Calculated properties

| compound | symmetry | case | theory | ΔH_f [eV/atom] | experimental value |
|---|---|---|---|---|---|
| Tl2HgHfTe4 | I-42m | - | r2SCAN meta-GGA | -0.5 | - |
| BaMn2N2 | P-3m1 | - | r2SCAN meta-GGA | -0.6 | - |
| RbAgSiP2 | Fmmm | - | r2SCAN meta-GGA | -0.3 | - |
| Na2NiO2 | Immm | - | DFT (PBE) | -1.2 | - |
| Ho4Sc2O9 | C2/m | - | r2SCAN meta-GGA | -3.9 | - |
| K3AuSe2 | R-3c | - | DFT (PBE) | -1.0 | - |
| Pb3Ta2Se3 | P-6m2 | no spin | r2SCAN meta-GGA | -0.5 | - |
| TcO(SO4)·H2O | P-1 | - | r2SCAN meta-GGA | -1.3 | - |
| EuZn2P2 | P-3m1 | - | r2SCAN meta-GGA | -0.9 | - |
| MnBr2 (manganese(II) bromide) | R-3m | - | r2SCAN+U+rVV10 | -1.3 | MnBr2 (P-3m1): formation enthalpy = -91 kcal/mol (298 K) |
| Mg2Ni3O8 | C2/m | non-spin-polarized | r2SCAN meta-GGA | -1.6 | - |
| Ra2LaPaO6 | Fm-3m | - | r2SCAN meta-GGA | -3.5 | - |